First-principles data

## CeY4S7 in Cm
r2SCAN results
average volume per atom: 23.4 Å3/atom

## Mg3SiO4F2 in Pnma
r2SCAN+rVV10 results
shear modulus: 74 GPa
modulus of elasticity: 186 GPa

## Au<sub>7</sub>ZnAl<sub>2</sub> in I4/mmm, (001) surface
r2SCAN results
surface energy per unit area: 0.89 J/m²

## Ca4P2O in I4/mmm
HSE06 results
computed direct band gap: 2.29 eV